Computed values

1. zircon-type HfO4Si, complex formed by a substitutional P impurity at the Si site and an O vacancy, lowest-energy configuration for each charge state: r2SCAN (remark: not checked against measurements) transition level (3−/−) above E_v 4.95 eV, pressure derivative of the (-1/-3) level position above the valence-band maximum 24 meV/GPa, pressure dependence of the (-1/-3) level depth below E_C, d(E_C − E_T)/dP 1 meV/GPa
2. alpha-GeSe, substitutional Zr impurity at the Ge site: DD-RSH-CAM (remark: a less sure level; less sure for a partly filled d or f shell) double donor level (+/2+) above E_v 0.59 eV, double donor level (+/2+) below E_c 0.71 eV, donor level (0/+) above E_v 1.17 eV, donor level (0/+) below E_c 0.13 eV
3. an adatom of Bi on free-standing monolayer phosphorene: r²SCAN+rVV10 (remark: such values missed their lab check) donor level (0/+) above E_v 0.38 eV, donor level (0/+) below E_c 0.65 eV, (+1/0) transition level referenced to vacuum -4.81 eV, acceptor level (−/0) above E_v 1.20 eV, acceptor level (−/0) below E_c -0.17 eV, (0/-1) transition level referenced to vacuum -4.00 eV
4. 4H-SiC (space group P63mc), Pd on C's site, on the 2b site with 4 Si neighbours at a mean 1.88 Å: DD-RSH-CAM (remark: less sure for a partly filled d or f shell) double donor level (+/2+) above E_v 1.83 eV, double donor level (+/2+) below E_c 1.50 eV, donor level (0/+) above E_v 2.27 eV, donor level (0/+) below E_c 1.07 eV, acceptor level (−/0) above E_v 3.16 eV, acceptor level (−/0) below E_c 0.18 eV
5. Sb adsorbed on free-standing single-layer 2H-WS2: HSE06 (remark: such values missed their lab check) donor level (0/+) above E_v 0.53 eV, donor level (0/+) below E_c 1.83 eV, (+1/0) transition level referenced to vacuum -5.58 eV
6. Sn substituting for S in free-standing monolayer 1T-HfS2: HSE06 (remark: a shallow level, mostly set by the cell's size; depends on the cell's size; such values missed their lab check) double donor level (+/2+) above E_v 1.55 eV, double donor level (+/2+) below E_c 0.63 eV, (+2/+1) transition level referenced to vacuum -5.50 eV
7. bixbyite In2O3 (space group Ia-3), B on In's site, on the 24d site with 6 O neighbours at a mean 2.19 Å: r²SCAN with HSE06 band edges (remark: the carriers may be the host's own; a charge may not be stable; the host's gap may be too narrow; the carriers probably lie mostly on the host's atoms) triple donor level (2+/3+) above E_v 0.58 eV, triple donor level (2+/3+) below E_c 2.03 eV
8. alpha-quartz SiO2 (space group P3221), P on Si's site next to interstitial O, in its lowest form at each charge: HSE06 (remark: not checked against measurements) donor level (0/+) above E_v 2.79 eV, pressure derivative of the (+1/0) level position above the valence-band maximum -5 meV/GPa, pressure dependence of the (+1/0) level depth below E_C, d(E_C − E_T)/dP 110 meV/GPa
9. ZrO2 (space group P42/nmc), interstitial Ar: G0W0 from r²SCAN + r²SCAN relaxation energies (remark: a lower state may be missing; the carriers may be the host's own; an unsure finite-size correction; the host's gap may be too narrow; the carriers probably lie mostly on the host's atoms; a doubtful quasiparticle; not converged with the cell's size; not checked against measurements) transition level (2+/4+) above E_v 1.45 eV
10. ordered Hf0.5Zr0.5O2 (space group P-1, no. 2), substitutional S impurity at the O site, ordered alloy, host site 2i (neighbors: 1 × Hf, 2 × Zr, 1 × O, ⟨d⟩ = 2.20 Å): r²SCAN with HSE06 band edges (remark: an unsure finite-size correction; the host's gap may be too narrow) transition level (4+/6+) above E_v 1.09 eV, transition level (4+/6+) below E_c 4.29 eV, transition level (2+/4+) above E_v 1.43 eV, transition level (2+/4+) below E_c 3.95 eV
11. Sb_In point defect in suspended monolayer InSe: r²SCAN+rVV10 + spin-orbit coupling (remark: such values missed their lab check) acceptor level (−/0) above E_v 2.07 eV, acceptor level (−/0) below E_c -0.02 eV, (0/-1) transition level referenced to vacuum -4.17 eV, double acceptor level (2−/−) above E_v 2.69 eV, double acceptor level (2−/−) below E_c -0.64 eV, (-1/-2) transition level referenced to vacuum -3.55 eV
12. wurtzite CdS, Cu in an interstitial position: HSE06 + a hydrogenic model with r²SCAN's band mass (remark: a lower state may be missing; less sure for a partly filled d or f shell; this method missed its lab check) donor level (0/+) above E_v 2.20 eV, donor level (0/+) below E_c 0.03 eV
13. Si2ON2 (space group Cmc21), Ag on Si's site: DD-RSH-CAM (remark: less sure for a partly filled d or f shell; an unsure finite-size correction; the carriers may be the host's own; a charge may not be stable; the host's gap may be too wide) transition level (5−/3−) above E_v 7.68 eV, transition level (5−/3−) below E_c 0.43 eV
14. InGaZnO4 (space group P2/m), interstitial Ga, with its cations ordered, net spin 1 μB at charge +2 and 0 μB at charge +1, in a metastable form at charge +2: HISS (remark: one charge is never the lowest (negative U); the same atoms are lower as another defect; this method missed its lab check) double donor level (+/2+) above E_v 3.19 eV, double donor level (+/2+) below E_c 0.85 eV
15. anosovite-type N5Ta3, H in an interstitial position: HSE06 + a hydrogenic model with r²SCAN's band mass (remark: a lower state may be missing) donor level (0/+) above E_v 2.27 eV, donor level (0/+) below E_c 0.00 eV
16. beta-Ga2O3 (space group C2/m), F on O's site next to a vacancy of Ga, in its lowest form at each charge: r2SCAN (remark: not checked against measurements) acceptor level (−/0) above E_v 0.48 eV, pressure derivative of the (0/-1) level position above the valence-band maximum -10 meV/GPa, pressure dependence of the (0/-1) level depth below E_C, d(E_C − E_T)/dP 55 meV/GPa
17. zircon (O4SiZr), substitutional H impurity at the O site: r²SCAN with HSE06 band edges (remark: the carriers may be the host's own; the host's gap may be too narrow; the carriers probably lie mostly on the host's atoms; this method missed its lab check) transition level (−/+) above E_v 5.36 eV, transition level (−/+) below E_c 1.09 eV
18. an adatom of Ti on free-standing monolayer 1T-ZrS2: r²SCAN+rVV10 (remark: such values missed their lab check) double donor level (+/2+) above E_v 0.65 eV, double donor level (+/2+) below E_c 0.88 eV, (+2/+1) transition level referenced to vacuum -6.15 eV, donor level (0/+) above E_v 1.24 eV, donor level (0/+) below E_c 0.30 eV, (+1/0) transition level referenced to vacuum -5.56 eV
19. alpha-Al2O3, W in an interstitial position: r²SCAN with HSE06 band edges (remark: a lower state may be missing; spin-orbit coupling matters here, and is left out; less sure for a partly filled d or f shell; an unsure finite-size correction; the host's gap may be too narrow; the guest may have taken a host atom's site) triple donor level (2+/3+) above E_v 4.60 eV, triple donor level (2+/3+) below E_c 3.51 eV
20. Cu atom added to borophosphosilicate glass (3 B : 2 P : 14 Si), averaged over the lowest-energy site in each cell: HSE06 on r²SCAN geometries (remark: not checked against measurements; the glass is a bond-switching model) double donor level (+/2+) above E_v 1.04 eV, transition level (−/+) above E_v 4.82 eV
21. HfO2 (space group Pca2_1, no. 29), P in an interstitial position: DD-RSH-CAM (remark: a lower state may be missing; this method missed its lab check) transition level (+/3+) above E_v 4.27 eV, transition level (+/3+) below E_c 2.84 eV, transition level (−/+) above E_v 4.56 eV, transition level (−/+) below E_c 2.54 eV, transition level (3−/−) above E_v 5.05 eV, transition level (3−/−) below E_c 2.06 eV
22. Se atom at an interstitial site inside a suspended 1T-PtSe2 monolayer: HSE06 (remark: the same atoms are lower as another defect; such values missed their lab check) double donor level (+/2+) above E_v -0.51 eV, double donor level (+/2+) below E_c 2.49 eV, (+2/+1) transition level referenced to vacuum -6.64 eV, donor level (0/+) above E_v 0.38 eV, donor level (0/+) below E_c 1.60 eV, (+1/0) transition level referenced to vacuum -5.75 eV
23. rutile (O2Ti), substitutional W impurity at the Ti site: r²SCAN with HSE06 band edges (remark: spin-orbit coupling matters here, and is left out; less sure for a partly filled d or f shell; the host's gap is unsure) transition level (0/2+) above E_v 2.89 eV, transition level (0/2+) below E_c 0.49 eV
24. cristobalite-like GeSe2 (space group I-42d, no. 122), substitutional In impurity at the Ge site: DD-RSH-CAM (remark: a lower state may be missing; a charge may not be stable; this method missed its lab check) donor level (0/+) above E_v 0.39 eV, donor level (0/+) below E_c 2.48 eV, acceptor level (−/0) above E_v 0.47 eV, acceptor level (−/0) below E_c 2.40 eV